Task: estimate the PET-MAD-S 1.6 (machine-learned potential) result for a neutral In-on-As antisite (site 1 of 4) in In<sub>3</sub>Ga<sub>3</sub>P<sub>2</sub>As<sub>4</sub> in P1 (24-atom cell, from the pure elements).
Answer: E<sub>f</sub> 2.30 eV

Q: What does r2SCAN give for a neutral vacant Al site (4-fold site) in LaIr<sub>2</sub>CoAl<sub>4</sub> in R-3m (32-atom cell, from the pure elements)?
A: The E<sub>f</sub> is 2.67 eV.